First-principles data

crystal & space group & case & theory & defect formation enthalpy ΔH_f [eV] \\
\hline
RbLuO2 & R-3m & neutral Vac_Lu, relative to the pure elements, supercell of 28 atoms & PBE & 11.6 \\